DFT results

| Crystal | Symmetry | System | Theory | Calculated band gap [eV] |
|---|---|---|---|---|
| Mn$_2$Te$_3$ | P6$_3$/mcm, hexagonal | - | HSE06 hybrid DFT | 0.00 |
| CaNiO$_3$ | R-3c, rhombohedral | (11-20) surface, film thickness 8.0 Å | BEEF-vdW | 0.00 |